Calculated properties

crystal & symmetry & method & calculated bandgap energy [eV] \\
\hline
Zr$_2$ScMgC & P4/mmm & DFT-HSE06 & 0.00 \\